First-principles data

According to r2SCAN+D3, a-Se-Si (17 at.% Si, balance Se) (remark: a learned potential made the glass) has a calculated gap without tail states of 1.88 eV.
At the r2SCAN+rVV10 level, a-Ge-As-Te-Se (29 at.% As, 29 at.% Te and 12 at.% Se, balance Ge) (remark: a learned potential made the glass) shows a density of 5.036 g/cm³, a Young's modulus of 23.2 GPa, a mean coordination of 2.91, a mean bond length of 2.547 Å and a formation energy of 0.0351 eV/atom.
According to r2SCAN+rVV10, a-Se-S-Sb (31 at.% S and 19 at.% Sb, balance Se) (remark: a learned potential made the glass) has a density of 4.113 g/cm³, a Young's modulus of 16.1 GPa, a mean bond length of 2.432 Å and a formation energy of -0.0168 eV/atom.
According to r2SCAN+rVV10, a-Si:H (40 at.% H, ρ = 1.896 g/cm³) (remark: a learned potential made the glass) has a Young's modulus of 61.4 GPa, a mean coordination of 4.00, a mean bond length of 2.340 Å, a formation energy of 0.175 eV/atom and a pressure of 1.6 GPa.
At the r2SCAN with HSE06's shift level, a-Hf-Ta-Al-O (cation ratio Hf:Ta:Al = 74:14:12) (remark: a learned potential made the glass) shows a calculated Tauc gap of 5.12 eV and a refractive index at 633 nm of 2.056.
At the r2SCAN with HSE06's shift level, a-La20.3Hf10.8Ba10.4O50.9N7.6 (remark: a learned potential made the glass) shows a calculated Tauc gap of 3.71 eV and a refractive index at 633 nm of 2.084.
According to r2SCAN+rVV10, a-Si-Y-Al-Ti-O (cation ratio Si:Y:Al:Ti = 57:17:14:12) (remark: a learned potential made the glass) has a density of 3.032 g/cm³, a Young's modulus of 78.8 GPa, a mean coordination of the cations of 4.53, a mean bond length of 1.840 Å and a formation energy of -3.18 eV/atom.
According to r2SCAN with HSE06's shift, a-Ge-Se-Sn (36 at.% Se and 14 at.% Sn, balance Ge) (remark: a learned potential made the glass; this method failed a lab check: Tauc gap, between like materials) has a calculated Tauc gap of 0.535 eV.
According to r2SCAN+rVV10, a-Sn-Mg-Zn-Hf-O (cation ratio Sn:Mg:Zn:Hf = 61:18:14:7) (remark: a learned potential made the glass) has a density of 6.365 g/cm³, a Young's modulus of 128 GPa, a mean coordination of the cations of 5.58, a mean bond length of 2.062 Å and a formation energy of -2.05 eV/atom.
At the r2SCAN+rVV10 level, a-In-Si-Zn-O (cation ratio In:Si:Zn = 62:26:12) (remark: a learned potential made the glass) shows a density of 5.529 g/cm³, a Young's modulus of 93.2 GPa, a mean coordination of the cations of 5.03, a mean bond length of 2.031 Å and a formation energy of -2.11 eV/atom.
At the r2SCAN level, W-Y-Al metallic glass (20 at.% Y and 12 at.% Al, balance W) (remark: a learned potential made the glass) shows a density of 12.65 g/cm³, a mean coordination of 12.3, a mean bond length of 2.993 Å and a formation energy of 0.320 eV/atom.
According to r2SCAN with HSE06's shift, a-Si33B6.3O31.6N29.2 (remark: a learned potential made the glass) has a calculated Tauc gap of 5.18 eV and a refractive index at 633 nm of 1.724.